| crystal | symmetry | case | theory | remark | result |
|---|---|---|---|---|---|
| reaction Ir(EtCp)(cod)* → Ir(cyclo[CCH2CH2CHCHCH2CH2CH])(EtCp)* + H* on Ir(111) precovered with 5.6 NH per nm² | - | 1.61 nm² cell, cod: 1,5-cyclooctadiene | r2SCAN+rVV10//rev-vdW-DF2 | the same calculation in rev-vdW-DF2 missed its lab check on clean surfaces' barriers; the layer has a lower arrangement that the search missed; the layer rearranges into a higher form than its reference, and a lower one may exist; the search may have missed a lower arrangement of the layer; any barrier to entering the layer is left out | transition-state energy relative to the gas-phase reactant -0.24 eV |
| vacant O site near the interface of SiO2 on the (001) surface of Si0.75Ge0.25 strained to Si | - | d = 2.7 Å from interface 1 into a-SiO2, local coordination 2 × Si | HSE06 | one site in one model | net spin moment, q = +1 1 μ_B; closest Si–Si distance across the vacancy at charge +1 4.34 Å; largest atomic Hirshfeld spin population, on Si, charge state +1 0.68 μ_B |
| 211 MAX phase Nb2AlC | - | r2SCAN lattice parameters and atomic positions | r2SCAN | - | a-axis ρ₀λ figure of merit in the constant-mean-free-path approximation 9.93 ×10⁻¹⁶ Ω m²; product of bulk resistivity and electron mean free path for current along c, with constant mean free path 41.9 ×10⁻¹⁶ Ω m²; resistivity × mean free path (constant MFP, based on direction-averaged conductivity) 13.3 ×10⁻¹⁶ Ω m² |
| GaN(10-10), with one OH on each top Ga and one H on each top N | - | etch step *Ga + *OH + HBr(g) → *Ga-Br + H2O(g) (HBr turning OH into H2O), 0.99 nm² cell | HSE06-D3(BJ)//r2SCAN+rVV10 | - | theoretical HOMO–LUMO gap of the thin slab before the step, including surface states 3.84 eV; vacuum-aligned HOMO level of the starting slab -7.14 eV; vacuum-aligned LUMO level of the starting slab -3.30 eV; theoretical gap between the highest occupied and lowest unoccupied levels of the thin slab, surface states included, after the step and loss of any gaseous product 3.84 eV; vacuum-aligned highest occupied level of the product slab, free of gaseous products -7.41 eV; vacuum-aligned lowest unoccupied level of the product slab, free of gaseous products -3.57 eV |
| amorphous InGaZnO4 of low density (4.75 g/cm³) | - | In atom (neighbours O at 2.11, 2.11, 2.15, 2.16 and 2.24 Å; nearest metal Zn at 2.92 Å; 2.5 Å from the defect) at interstitial H (charge 0; as H on metal; nearest metals In at 2.3 Å, In at 2.5 Å, In at 2.6 Å, Ga at 2.7 Å and In at 2.8 Å) | LAK on r2SCAN geometries | a learned potential made the glass; the structure isn't a minimum in HSE06; this form is never the stable one in HSE06 | atomic s spin population ρs in the PAW sphere -0.005 electrons; p-projected spin density integrated over the atomic PAW sphere -0.005 electrons; net spin of d character in the atom's projector augmented-wave sphere 0.001 electrons |
| gas-phase electron-impact dissociative ionization e + MoOFCl → MoFCl⁺ + O + 2e | - | - | ωB97M-V//ωB97X-D3(BJ) | not checked against measurements | thermodynamic energy threshold E_thr at 0 K 15.34 eV |
| wurtzite AlN | P63mc | interstitial Si, charge +2, no free-carrier scattering, 1e20 defects/cm³, averaged over directions | HSE06 (partly with r2SCAN force constants) + T-matrix and Boltzmann transport | the same calculation in r2SCAN missed its lab check on dopants that give free carriers; the defect's scattering is probably a little low; rough, as a distortion around the defect is nearly unstable | loss of lattice thermal conductivity (LTC) at room temperature 67 %; excess thermal resistivity at room temperature 5.9 m K/kW |
| reaction Ru(EtCp)(dmpd)* → Ru(CH3C(CH)CHC(CH2)CH3)(EtCp)* + H* on Ru(0001) precovered with 5.0 H per nm² | - | 1.59 nm² cell, dmpd: 2,4-dimethylpentadienyl | harmonic transition-state theory on rev-vdW-DF2 | this method missed its lab check on clean surfaces' barriers; the search may have missed a lower arrangement of the layer; any barrier to entering the layer is left out; may be too fast, as any rise to the separated fragments isn't counted | log10(reaction probability per collision from the gas) at 300 °C, site blocking by the layer ignored 0.0 |
| gas-phase reaction MoOF4 + cyclo[CH2SiH2CH2SiH2] → MoO(CH2SiH2CH2SiH2F)F3 | - | second reactant: a molecular model of a carbosilane ring of two Si; surface modeled: a low-k organosilicate | ωB97M-V//ωB97X-D3(BJ) | not checked against measurements | H(products) − H(reactants) at 298 K -116.8 kJ/mol; reaction Gibbs free energy (T = 100 °C, p = 1 bar) -60.0 kJ/mol; reaction Gibbs free energy (T = 200 °C, p = 1 bar) -43.7 kJ/mol; reaction Gibbs free energy (T = 300 °C, p = 1 bar) -27.4 kJ/mol; reaction Gibbs free energy (T = 400 °C, p = 1 bar) -11.1 kJ/mol |
| C | Fd-3m | Sc on C's site, charge +1, no free-carrier scattering, 1e20 defects/cm³ | HSE06 (partly with r2SCAN force constants) + T-matrix and Boltzmann transport | the same calculation in r2SCAN missed its lab check on dopants that give free carriers; rough, as its electronic state depends on the k-points | loss of lattice thermal conductivity (LTC) at room temperature 80 %; excess thermal resistivity at room temperature 1.5 m K/kW |
| tungsten disilicide (WSi2) | I4/mmm | point defect Ni_W | PBEsol on r2SCAN geometries | not checked against measurements; may not be converged with the cell's size | defect formation energy of dissolved Ni, chemical potentials fixed by bulk Ni and bulk W 1.74 eV |
| an intermediate of the gas-phase ligand exchange Sc(MeCp)3 + AlH3 → ScH(MeCp)2 + AlH2(MeCp) | - | singlet, with both the old and the new bonds | ωB97X-D3(BJ) | - | Sc–C separation for the bond that undergoes scission in the reaction 2.55 Å; MBO(Sc–C) for the bond broken during the reaction 0.54; Al–H separation for the bond that undergoes scission in the reaction 1.64 Å; MBO(Al–H) for the bond broken during the reaction 0.52; r(Sc–H) for the bond made in the reaction 1.92 Å; Sc–H Mayer BO (bond made in the reaction) 0.44 |
| boron nitride (BN) | F-43m | O_N–O_N pair, charge 0, atom: O with 3 B at 1.47 to 1.49 Å, part of the defect | HSE06 ΔSCF on r2SCAN geometries | such values missed their lab check | O 1s binding energy minus that of oxygen substituting for nitrogen in charge state +1 -2.19 eV |
| gaseous SnH(NMe2)2 | - | name: bis(dimethylamido)hydridotin | ωB97X-D3(BJ) | - | E_ZPE 4.628 eV |
| interfacial P in the Ru(0001)/bcc-Ta(110) coincidence-lattice supercell | - | one solute per 0.76 nm² of interface, lattice-matched at 6:5 surface cells with a 19.5° twist, mismatch strain of 0.2% and -1.8% taken up by Ta | PBEsol | not checked against measurements; an idealized interface, with no sites tried inside the Ta | E_seg at the most favorable segregation site, relative to a substitutional site in bulk Ru (negative if bound) -1.17 eV |
| gas-phase reaction RhO2 → RhO + O | - | - | r2SCAN-D4//PBE0-D3(BJ) | not checked against measurements | 298 K enthalpy of reaction 449.3 kJ/mol |